LAK on r2SCAN geometries run on low-density amorphous InGaZnO4 (5.24 g/cm³), O atom (bonded to 1 In, 1 Ga and 2 Zn; 2.89 Å from the defect) at interstitial H (charge -1; as a hydroxyl; nearest metals Zn at 2.7 Å, In at 2.7 Å, Ga at 3.0 Å, Ga at 3.1 Å and In at 3.2 Å) (remark: such values missed their lab check; a learned potential made the glass; metals trap two of the electrons, and in HSE06 such forms are almost never as stable as charge +1; includes a lasting rearrangement of the glass) finished: ¹⁷O quadrupole coupling constant (C_Q) = -2.92 MHz
PBEsol run on H at the [001] Σ13 (510) symmetric tilt grain boundary in bcc Mo, one solute atom per 0.76 nm² (remark: only its sign in r2SCAN was checked against measurements) finished: solute-induced change in the work of separation per solute atom in the Rice-Wang model, lowest-energy site on either fracture surface (negative = embrittling) = -0.28 eV
r2SCAN on HSE06 geometries run on diamond cubic Si [Fd-3m], carbon interstitial neighboring a substitutional antimony atom, charge +2, spin 1/2, about Cs symmetry, nucleus: Si with 4 Si at 2.29 to 2.36 Å, 3.39 Å from the atom with the most spin, mean of 2 alike (remark: the isotropic part lacks core polarization) finished: ²⁹Si isotropic hyperfine coupling constant = -35.8 MHz, axial component b of the ²⁹Si hyperfine tensor (A∥ = a + 2b) = -4.80 MHz
r2SCAN+rVV10 run on H-covered Si(001)-2×1, reaction Si3H8(g) + H* → Si2H5* + SiH4(g) (exchange with a surface group; the molecule's Si atom gives one of its own H atoms to the leaving group, and takes the surface's) at a surface Ge atom next to Ge, 2.36 nm² cell finished: lower bound on ν_imag at the transition state = 119 cm-1
r2SCAN run on Ru [P63/mmc], brittle cleavage on a (0001) plane containing an interstitial oxygen layer, 3.95 O per nm² or 1 per 4 primitive cells of the plane, neutral cell, cut between atomic planes 2.13 Å apart finished: decohesion stress at 2.2 Å opening without atomic relaxation = 3.92 GPa
LAK on r2SCAN geometries run on amorphous In-Ga mixed oxide with a molar In-to-Ga ratio of 1:1, O atom (bonded to 3 In and 1 Ga; 2.67 Å from the defect) at an O vacancy holding one H (charge +1; as H on metal; the missing O was bonded to 3 In and 1 Ga; nearest metals Ga at 1.9 Å, In at 2.2 Å, In at 2.5 Å, In at 2.8 Å and In at 3.2 Å) (remark: such values missed their lab check; a learned potential made the glass) finished: ¹⁷O quadrupole coupling constant (C_Q) = -1.40 MHz
r2SCAN+rVV10 run on hydroxylated α-cristobalite SiO2(101) with 4.9 single silanols per nm², reaction O-Zr(NMe2)3* + H2O + H2O → O-Zr(NMe2)2(OH)* + HNMe2 + H2O (co-reactant's ligand exchange; following O-H* + Zr(NMe2)4 → O-Zr(NMe2)3* + HNMe2; the grafted Zr is bonded to one O and one OH of the surface), 1.63 nm² cell (remark: not checked against measurements) finished: co-adsorption energy of the two molecules in the initial state, with negative values meaning binding = -1.36 eV, E_rxn (separated products vs. separated reactants) = -0.60 eV, reaction energy excluding product desorption (separated reactants to adsorbed products) = -1.76 eV, energy change on desorption of both gaseous reaction products = 1.16 eV
r2SCAN run on baddeleyite-type HfO2, vacancy on the oxygen sublattice neighboring a substitutional fluorine impurity at the oxygen site, on the O site with 4 Hf neighbours at a mean 2.20 Å and the O site with 3 Hf neighbours at a mean 2.08 Å, net spin 1 μB at charge 0 and 0 μB at charge -1 (remark: such barriers missed their lab check, and real ones can be far lower) finished: classical electron trapping barrier from configuration-coordinate potential energy curves, defect charge 0 before capture = 0.11 eV, electron capture barrier from Marcus theory (initial charge state 0) = 0.11 eV
ωB97X-D3(BJ) run on gaseous WH2Cl⁺, triplet, cation of: chlorodihydridotungsten finished: harmonic wave number ν̃ of vibration 1 of 6 in order of increasing energy = 187 cm-1, harmonic wave number ν̃ of vibration 2 of 6 in order of increasing energy = 352 cm-1, harmonic wave number ν̃ of vibration 3 of 6 in order of increasing energy = 494 cm-1, harmonic wave number ν̃ of vibration 4 of 6 in order of increasing energy = 799 cm-1, harmonic wave number ν̃ of vibration 5 of 6 in order of increasing energy = 2117 cm-1, harmonic wave number ν̃ of vibration 6 of 6 in order of increasing energy = 2119 cm-1
HSE06 run on 3C-SiC, interstitial silicon, 3C polytype, charge +1, spin 1/2, about Cs symmetry, nucleus: C with 4 Si at 1.75 to 1.93 Å, 1.75 Å from the atom with the most spin (remark: this charge is never the stable one; the state is in doubt) finished: ¹³C hyperfine tensor eigenvalue with the smallest absolute value = 12.2 MHz, middle principal component of the carbon-13 HFC tensor (ordered by magnitude) = 12.4 MHz, ¹³C hyperfine tensor eigenvalue with the largest absolute value = 20.8 MHz, core spin-polarisation contribution to the ¹³C Fermi contact term = -1.82 MHz
LDA run on tetragonal P42/nmc ZrO2 with Gd and Nb substituting 3.12% and 3.12% of the cations, respectively, stress-free, one quasi-random Zr30GdNbO64 cell (remark: not checked against measurements) finished: minimum pseudocubic lattice parameter = 5.037 Å, intermediate pseudocubic lattice parameter = 5.044 Å, longest edge of the pseudocubic cell = 5.115 Å
RPBE//rev-vdW-DF2 run on CH3CNCH3* on Al-terminated RuAl(100) (remark: the same calculation in rev-vdW-DF2 missed its lab check) finished: E_f [CH4(g)/NH3(g)/H2(g) reference] = 3.24 eV
rev-vdW-DF2 run on the reaction Ir(EtCp)(chd)* → Ir(cyclo[C(CHCH3)CHCHCHCH])(chd)* + H* on Ir(111) precovered with 7.4 O per nm², 1.61 nm² cell, chd: 1,3-cyclohexadiene (remark: this method missed its lab check on clean surfaces' barriers; includes a transfer of charge that depends on the cell, and is probably overstated; an adsorbed state may be short-lived; the barrier may be too high, as the path starts above the reactants' lowest state) finished: E_TS − E_IS, with the adsorbed reactant as initial state = 1.00 eV
r2SCAN+rVV10 run on bare rutile TiO2(110), reaction Ti* + 4 Hhfac(g) → Ti vacancy holding 4 H + Ti(hfac)4(g) at a top Ti atom (originally bonded to 5 O), 1.15 nm² cell (remark: this method missed its lab check on which materials etch; sensitive to the slab's thickness) finished: energy of the overall reaction per atom removed = -1.92 eV
r2SCAN+rVV10//rev-vdW-DF2 run on splitting of surface-bound Al(N(CH3)2)3Cl into the adsorbates Al(N(CH3)2)3 and Cl on θ-CuAl2(001) terminated by aluminum (remark: the same calculation in rev-vdW-DF2 missed its lab check) finished: E_TS − E_IS, with the adsorbed reactant as initial state = 1.06 eV
transition-state theory on rev-vdW-DF2//r2SCAN+rVV10 run on pristine W(110), HfCl4 adsorbed on a full inhibitor layer of butylphosphonic acid (bound by BuPO3H2 → PC4H10O3* + ½ H2; 5.4 per nm²), 1.48 nm² cell, gas at 10 Pa (remark: not checked against measurements; the reference layer relaxed to a lower form; with estimated vibrations) finished: log10 of the equilibrium site occupancy (fraction of sites) by the intact molecule at 250 °C, neglecting reactions = -9.6
transition-state theory on r2SCAN+rVV10 run on pristine Co(0001), Hf(NO3)4 adsorbed, 0.84 nm² cell (remark: a lower, reacted state exists) finished: Arrhenius E_a for molecular desorption at 250 °C = 2.64 eV, log10 A (s⁻¹), molecular desorption, 250 °C = 19.5, decadic logarithm of the molecular desorption rate constant in s⁻¹ at 150 °C = -12.0, decadic logarithm of the molecular desorption rate constant in s⁻¹ at 250 °C = -5.9, decadic logarithm of the molecular desorption rate constant in s⁻¹ at 350 °C = -1.9, decadic logarithm of the molecular desorption rate constant in s⁻¹ at 450 °C = 1.0
r2SCAN+rVV10 run on free-standing (110) film of 10 cation layers cut from zinc blende (F-43m) AlN, indexed on a 4.4 × 4.4 × 4.4 Å cell, 2×2 cell, with 3 H2O taken up on each face per 54 Å² cell (remark: not checked against measurements) finished: mean d(M–NH) for surface NH bonded to 2 cations = 1.85 Å, avg. NH Bader charge (at the surface, bound to 2 cations) = -1.54 e, mean d(M–NH) for surface NH bonded to 3 cations = 1.99 Å, avg. NH Bader charge (at the surface, bound to 3 cations) = -1.61 e, mean cation–NH2 bond distance for 1-fold coordinated NH2 at the surface = 1.80 Å, average Bader charge on surface NH2 species coordinated to 1 metal atom = -0.79 e
HSE06 run on zincblende ZnTe, sodium interstitial, with the pure elements as reservoirs (remark: a lower state may be missing; not checked against measurements) finished: defect formation energy with E_F halfway between the VBM and CBM = 0.09 eV, most stable charge state with the Fermi level at midgap = 1 e, E_f(q = +1, E_F = E_VBM) = -1.07 eV
r2SCAN+rVV10//rev-vdW-DF2 run on reaction RhCp(CO)2(g) + 5 HCOOH(g) → Rh(s) + 12 CO(g) + 15/2 H2(g) (remark: this method missed its lab check, putting depositions too far uphill) finished: ZPE-uncorrected reaction energy (electronic energies only) = 14.14 eV, Gibbs free energy change at 200 °C for gaseous reactants and products each at 1 bar = 3.11 eV, Gibbs free energy change at 300 °C for gaseous reactants and products each at 1 bar = 1.25 eV, Gibbs free energy change at 400 °C for gaseous reactants and products each at 1 bar = -0.62 eV
B2GP-PLYP-D3(BJ)//ωB97X-D3(BJ) run on gas-phase dissociative ionization e⁻ + ZnEt(NMe2) → ZnEt + NMe2⁺ + 2 e⁻ (remark: not checked against measurements; a ground state's spin is unsure; the ion is taken intact, though it has a lower isomer) finished: 0 K thermochemical threshold energy = 11.73 eV
optB88-vdW//r2SCAN+rVV10 run on OH-terminated amorphous Al2O3 (7.2 OH nm⁻²), reaction [C6H6N]* + Mo(cht)(CO)3 → [C6H6N]Mo(cht)(CO)2* + CO (Mo(cht)(CO)3 = tricarbonyl(cycloheptatriene)molybdenum) at a full inhibitor layer of aniline (bound by aniline + OH* → C6H6N* + H2O; 4.5 per nm²), 1.11 nm² cell (remark: not checked against measurements; from a constrained structure, not a true saddle; one patch of a glass that a learned potential made; the slab has a lower form) finished: transition-state level, with the zero of energy at the separated reactants = 5.09 eV, activation barrier from the adsorbed state = 5.83 eV
HSE06 run on wurtzite-structure GaN alloyed with Sc at 16.7% cation-site occupancy, Sc atoms filling entire columns along c, stress-free, Ga40Sc8N48 cell (remark: not checked against measurements) finished: thickness-mode electromechanical coupling coefficient kt² = 4.1 %